r2SCAN predicts that F1 La3 N4 Si1 in Pnma, no. 62 has an incompressibility of 136 GPa. r2SCANh, of the electrons alone, at long wavelengths predicts that Ba1 O4 Y2 in Pnma, no. 62 has a refractive index anisotropy (Δn) of 0.027 and an index of refraction of 1.962. r2SCAN+U gives Cr1 F6 Zn1 in R-3, no. 148 a calculated band gap E_g of 1.0 eV. r2SCAN+rVV10 predicts that the Al2 Ge1 N4 Zn1(110) surface in Pmn2_1, no. 31 has a surface energy of 2.2 J/m². r2SCAN+rVV10 gives Al2BiAs in P-4m2 an incompressibility of 59 GPa. r2SCAN predicts that LiPd6Te in I4/mmm has a magnetic moment of 0.0 μ_B/atom. r2SCAN predicts that Ba4 O10 Zr3 in I4/mmm, no. 139 has a κ_ph,a (300 K, r2SCAN BTE) of 3.54 W/(m·K), a lattice thermal conductivity along the b axis at 300 K (BTE, r2SCAN) of 3.54 W/(m·K), a r2SCAN BTE lattice thermal conductivity along c at 300 K of 2.06 W/(m·K), a phonon MFP at 50% of cumulative κ_L at 300 K from the Boltzmann transport equation with r2SCAN of 2.9 nm, a mean κ_lat at 300 K with no phonon–isotope scattering (r2SCAN phonon BTE) of 3.06 W/(m·K) and a Γ_4ph/Γ_total of heat-carrying phonons at 300 K (r2SCAN, BTE) of 19.8 %. r2SCAN+rVV10 gives Ba2Pd2Sn in Immm an incompressibility of 53 GPa.